Computed values

compound & space group & case & functional & E$_{vac}$ − E$_{CBM}$ [eV] \\
\hline
O$_{5}$PSnV & P$\bar{1}$ & (100) face, outermost layer O, subsurface Sn, from the bulk band edges & r2SCAN+U & 3.64 \\
lithium hexafluorostannate & P4$_{2}$/mnm & (101) face, outermost layer F, subsurface Li, from the bulk band edges & DFT-r2SCAN & 3.42 \\
BaClO$_{2}$Sb & Cmcm & (130) face, outermost layer Cl, subsurface SbO$_{2}$, from the bulk band edges & DFT-r2SCAN & 1.78 \\
BaGe$_{7}$P$_{12}$ & R$\bar{3}$ & (02$\bar{2}$1) face, outermost layer P, subsurface P, from the bulk band edges & DFT-r2SCAN & 3.82 \\
ordered Hf$_{0.5}$Zr$_{0.5}$O$_{2}$ & P2$_{1}$/c & (11$\bar{1}$) face, outermost layer O, subsurface HfZrO$_{2}$, from the bulk band edges & DFT-HSE06 & 3.06 \\
chromous chloride & Pnnm & (100) face, outermost layer Cl, subsurface Cr, from the bulk band edges & r2SCAN+U & 4.52 \\
CsH$_{4}$NO & P2$_{1}$/c & (001) face, outermost layer H (out of CsH$_{2}$), subsurface O, O, H, CsH (out of CsH$_{2}$), H, N, H, 2 H, Cs, H, N, N, H, Cs, 2 H, H, N, H and CsH$_{2}$, from the bulk band edges & r2SCAN+rVV10 & 0.19 \\
Hf3ZrO8 & I-42m & (001) surface, ending in 2 O over HfZr, from the bulk band edges & DFT-HSE06 & 2.84 \\
AlPtTa & F$\bar{4}$3m & (100) face, outermost layer TaAl, subsurface Pt, from the bulk band edges & DFT-HSE06 & 3.65 \\
CoSb2-type rhodium diphosphide & - & (100) face, outermost layer P, subsurface Rh, from the bulk band edges & DFT-r2SCAN & 4.83 \\
Al$_{3}$Cs$_{2}$F$_{12}$Na & R$\bar{3}$m & (01$\bar{1}$2) face, outermost layer a half-occupied layer of F, subsurface Cs, from the bulk band edges & DFT-r2SCAN & 0.57 \\
La$_{2}$O$_{5}$Zn$_{2}$ & Pnma & (010) face, outermost layer ZnO, subsurface O, from the bulk band edges & DFT-HSE06 & 1.97 \\